Simulation summary

NaO₆RuSr₂ (P2₁/c, no. 14) by PBEsol+DMFT → largest lasting moment of a d shell in the paramagnet 0.603 μB, largest instantaneous moment of a d shell 1.767 μB
B4PAs2Sb (R3m), (11-20) surface, 8.5 Å film by HSE06 → calculated band gap 0.97 eV
Al₃BGa₂N₆ (R3, no. 146) by r2SCAN → lattice constant a 5.272 Å, lattice constant c 14.73 Å
AsIn₅P₂Sb₂(100) slab (Imm2, no. 44), film thickness 8.7 Å by SG4 → ionization potential 4.76 eV
C₄CrCuSc₄ (Cm, no. 8) by MACE-MPA-0 (machine-learned potential) → bulk modulus 120 GPa
TiCrN (P4/nmm), (100) surface, 5.9 Å film by MS1 (remark: doubtful) → density of states within about 0.2 eV of the Fermi level 0.436 states/eV per atom, spin polarisation near the Fermi level 31.69 %, largest spin moment on one atom 2.282 μB
Al₅InN₃P₃ (P3m1, no. 156), Si_N (site 1 of 3), sublattice concentration 1/12 by HSE06 → density of states within about 0.4 eV of the Fermi level 0.038 states/eV per atom
Zr2NbRh (P4/mmm), (110) surface, 11.6 Å film by r2SCAN+SOC → work function 3.98 eV
MgNiSi(010) slab (Pnma, no. 62), film thickness 4.0 Å by MACE-MPA-0 (machine-learned potential) → surface energy 1.20 J/m²
Ag₅AuIn₂ (Pbam, no. 55), V_In×, 32-atom host supercell, chemical potentials taken from the elemental phases by PBEsol → defect formation energy 1.10 eV
In₃MgPd₄ (I4/mmm, no. 139) by r2SCAN → lattice constant a 4.586 Å, lattice constant c 12.96 Å
Ge₄Ir₂Ni(110) slab (C2/m, no. 12), film thickness 10.1 Å by BEEF-vdW → work function 4.89 eV
GeTi₃ (I4/mmm, no. 139), Si_Ge, sublattice concentration 1/9 by PET-OMat-S (machine-learned potential) → substitution energy -0.17 eV
AuBaNiSn₂, thin (100)-oriented layer, ca. 9 Å thick, in the ordered crystal's own setting, outermost Sn sites occupied by In by HSE06 → density of states within about 0.2 eV of the Fermi level 0.458 states/eV per atom
AsPdRh, thin (101̄0)-oriented layer, ca. 11 Å thick, in the ordered crystal's own setting, outermost Pd sites occupied by Ni by HISS → density of states within about 0.2 eV of the Fermi level 0.170 states/eV per atom
C₃NbTa₂(001) slab (Cmcm, no. 63), film thickness 8.9 Å by PBEsol → density of states within about 0.2 eV of the Fermi level 0.358 states/eV per atom
KNaPdS₂(010) slab (Cmc2₁, no. 36), film thickness 22.0 Å by r2SCAN-L → calculated band gap 0.30 eV
Ag7HgAl4 (P1), close pair by rev-vdW-DF2 (remark: doubtful: it includes the strain energy of another functional's geometry) → interaction energy of the pair (negative for attraction) 0.139 eV
Ru4Al3B2 (P4/mmm), neutral C interstitial, 36-atom cell by r2SCAN → largest shift of a host atom 0.103 Å
cubic dimagnesium germanide, As_Mg, sublattice concentration 1/32 by HSE06 (remark: doubtful) → net spin moment of the cell 1 μB
Cs2TcBr4I2 (I4/mmm), (100) surface, 7.8 Å film by PBEsol → surface energy 0.11 J/m²
K₂MgSnTe₄(100) slab (I4̄2m, no. 121), film thickness 8.6 Å by PBEsol+D3(BJ) (remark: doubtful: it includes the strain energy of another functional's geometry) → surface energy 0.46 J/m²
Ruddlesden–Popper Sr3Ti2O7 (I4/mmm), Mo substituting for Ti, 1 in 4 by PBEsol → lattice constant a 3.902 Å, lattice constant c 20.35 Å, mean distance from the doped site to its 6 nearest neighbours 1.966 Å, change in volume per atom 1.055 %
BaGa₆Ir (P4/mmm, no. 123), La_Ba, sublattice concentration 1/4 by HSE06 → substitution energy -0.98 eV